crystal	space group	case	method	remark	result
TiZrPb2O6	R3m	rhenium dopant on a titanium site	r²SCAN	the spin is unsure	unpaired-spin count for q = +3 0.0; unpaired-spin count for q = +2 1; unpaired-spin count for q = +1 2; unpaired-spin count for q = 0 3; unpaired-spin count for q = -1 0.0
rhombohedral YOF	R-3m	cadmium dopant on an yttrium site	r²SCAN	-	unpaired-spin count for q = +1 0.0; unpaired-spin count for q = 0 1; unpaired-spin count for q = -1 0.0; unpaired-spin count for q = -3 0.0; unpaired-spin count for q = -4 1; m_loc(Cd), q = 0, PAW-sphere projection 0.03 Bohr magnetons